crystal, symmetry, case, theory, remark, result
Ti2Zn5Sn, Pbam, -, DFT-r2SCAN, -, DOS near E_F (about ±0.4 eV) 0.402 states/eV per atom
ZrCo3B2, R-3m, "W_Zr center (site 1 of 2), 1 in 6", v2-sregTM, -, DOS near E_F (about ±0.4 eV) 0.512 states/eV per atom
Ir2PtNiAl4, P4mm, "neutral Ni_Ir center (8-fold site), 32-atom cell", DFT (LDA), -, DOS near E_F (about ±0.4 eV) 0.317 states/eV per atom
Hf2RuSi2, P4/mbm, -, DFT-HSE06, -, DOS near E_F (about ±0.4 eV) 0.285 states/eV per atom
Zr2MoB6, P6/mmm, "Sc substituting for Zr, 1 in 12", DFT-PBEsol, -, DOS near E_F (about ±0.4 eV) 0.365 states/eV per atom
Pd7Sn, Fm-3m, "As substituting for Sn, 1 in 4", DFT-PBEsol, -, DOS near E_F (about ±0.4 eV) 1.127 states/eV per atom
Zr2Pt3Se10, P-3m1, -, DFT-r2SCAN, -, DOS near E_F (about ±0.4 eV) 0.131 states/eV per atom
Rh2PtNi, P4/mmm, -, DFT-PBEsol, -, DOS near E_F (about ±0.4 eV) 1.441 states/eV per atom; near-E_F spin polarization -18.38 %; highest spin moment of any atom 0.818 μ_B
LaNi6Si4, P-6m2, "neutral V_Si center (9-fold site), 33-atom cell", optPBE-vdW, -, DOS near E_F (about ±0.4 eV) 0.571 states/eV per atom
NiCu4Al2, R3m, -, DFT-PBEsol, -, DOS near E_F (about ±0.4 eV) 0.421 states/eV per atom
Hf2TaGe2, P4/mbm, "neutral V_Ta center, 30-atom cell", DFT-PBEsol, -, DOS near E_F (about ±0.4 eV) 0.476 states/eV per atom
GeSiCSn, Pmc21, "Sb_Sn center, 1 in 8", DFT-HSE06, -, DOS near E_F (about ±0.4 eV) 0.098 states/eV per atom
Mo3S3Br, R-3, -, r2SCAN+SOC, -, DOS near E_F (about ±0.4 eV) 0.559 states/eV per atom
YZr2Zn9, C2/m, -, DFT-HSE06, -, DOS near E_F (about ±0.4 eV) 0.536 states/eV per atom
HfIrCoIn, F-43m, "Fe_Co center, 1 in 8", DFT-HSE06, -, DOS near E_F (about ±0.4 eV) 0.251 states/eV per atom; near-E_F spin polarization 78.77 %; total magnetic moment per cell 13 μ_B; highest spin moment of any atom 3.494 μ_B
Sn3Si5C6Ge2, R3m, "N_C center (site 3 of 6), 5.56% N", rVV10, -, DOS near E_F (about ±0.4 eV) 0.154 states/eV per atom
In6O, R-3m, -, SG4, doubtful, DOS near E_F (about ±0.4 eV) 0.362 states/eV per atom
Ag2SnSb, P21/m, "neutral Sn_Ag center (site 1 of 2), 32-atom cell", DFT-r2SCAN, -, DOS near E_F (about ±0.4 eV) 0.369 states/eV per atom
MnAu2Al, P63/mmc, "neutral Al vacancy, 32-atom cell", r2SCAN+rVV10, -, DOS near E_F (about ±0.4 eV) 0.300 states/eV per atom; near-E_F spin polarization -1.02 %; total magnetic moment per cell 34.95 μ_B; highest spin moment of any atom 4.408 μ_B
CaLaCo4, F-43m, "neutral Ca_Co center, 24-atom cell", DFT-HSE06, "doubtful: the cells may be in different spin or electronic states, so their differences needn't come from the stated change", DOS near E_F (about ±0.4 eV) 0.438 states/eV per atom; near-E_F spin polarization -13.35 %; total magnetic moment per cell 17.97 μ_B; highest spin moment of any atom 1.789 μ_B
Pd6CuIn5, C2/m, "neutral Cu_In center (site 3 of 3), 24-atom cell", DFT-r2SCAN, -, DOS near E_F (about ±0.4 eV) 0.361 states/eV per atom
TiTaIr2Co4, Pmm2, "neutral Ta_Ir center (next to 6 Co, 2 Ir, 2 Ta and 2 Ti), 32-atom cell", DFT-PBEsol, -, DOS near E_F (about ±0.4 eV) 0.956 states/eV per atom
Ni5GaSe8, I-4m2, -, MGGAC, -, DOS near E_F (about ±0.4 eV) 0.634 states/eV per atom
InGa5N5Sb, P3m1, "C_N center (site 3 of 5), 1 in 15", DFT-PBEsol, -, DOS near E_F (about ±0.4 eV) 0.158 states/eV per atom
Hf6CN5, R-3, "As_N center (site 1 of 3), 1 in 20", WC, -, DOS near E_F (about ±0.4 eV) 0.231 states/eV per atom
LaScSn6, P4/mmm, "neutral Sc_Sn center (next to 4 Sc and 8 Sn), 32-atom cell", DFT-HSE06, -, DOS near E_F (about ±0.4 eV) 0.472 states/eV per atom
orthorhombic tungsten diphosphide, -, "Li_W center, 25% Li", PBEsol+SOC, -, DOS near E_F (about ±0.4 eV) 0.264 states/eV per atom
ordered In0.75Ga0.25P, Pm-3m, -, DFT-PBEsol, -, DOS near E_F (about ±0.4 eV) 0.456 states/eV per atom
Zr4IrPt3Ga2Al2, Imm2, -, DFT-r2SCAN, -, DOS near E_F (about ±0.4 eV) 0.651 states/eV per atom
Pt2NiTe6, P-31m, -, vdW-DF-cx, -, DOS near E_F (about ±0.4 eV) 0.461 states/eV per atom
BaMgAl2Si, Imm2, -, DFT-PBEsol, -, DOS near E_F (about ±0.4 eV) 0.352 states/eV per atom
TaMo3Se6Te2, P3m1, -, r2SCAN+rVV10, -, DOS near E_F (about ±0.4 eV) 0.202 states/eV per atom; near-E_F spin polarization -4.33 %; highest spin moment of any atom 0.378 μ_B